DFT results

crystal, symmetry, system, theory, result
monoclinic Sr2AgAuO4, No. 12, -, HSE, computed Eg 2.73 eV
CdI2-type SiS2, -, pressurized to 4 GPa, rev-vdW-DF2, average electron effective mass 0.33 m_0
hexagonal YPdCd, No. 189, -, r²SCAN, density of states within about 0.2 eV of the Fermi energy 0.717 states/eV per atom
trigonal InAlAs2, No. 156, -3% isotropic strain within the (11-20) plane, HSE, unit cell dimension a 4.084 angstrom; unit-cell edge length c 6.633 angstrom; calculated density 4.927 g cm⁻³; average nearest-neighbour interatomic distance 2.463 angstrom; shortest As nearest-neighbour distance 2.415 angstrom; maximum first-shell bond length around arsenic 2.595 angstrom
monoclinic Hf3V4N7, No. 12, -, rVV10, density of states within about 0.4 eV of the Fermi energy 0.334 states/eV per atom
trigonal NaIrS2, No. 164, -, GGA-PBEsol, direction-averaged hole mass mh (harmonic mean) 0.887 m_0; shear modulus (VRH average) 40.33 GPa; Young's modulus (Voigt–Reuss–Hill average) 103.2 GPa; stiffness matrix element C11 178.9 GPa; stiffness matrix element C12 62.44 GPa
L12 TiAl3, Pm-3m, +1.5% biaxial strain in the (001) plane, WC, density of states within about 0.2 eV of the Fermi energy 0.602 states/eV per atom; average Fermi velocity 5.133 10⁵ m/s; energy difference ΔE with respect to the unstrained lattice 4.709 meV atom⁻¹; ⟨σ∥⟩ (tension positive) 3.121 GPa
tetragonal OsCuC5N6O, No. 107, -, GGA-PBEsol, average volume per atom 21.0 Å3/atom